Calculated properties

Formula; Space group; Theory; Result
Ca18Ga18TeSe17S27; P3m1; HSE; computed band gap 1.92 eV
monoclinic Cu₂AlSe₃; Cc; r²SCAN; "ρ 5.11 g cm⁻³; formation energy ΔEcp relative to the most competing phases -4 meV/atom; cohesive energy 3.74 eV per atom; total DOS at the Fermi energy 0.52 per eV per atom"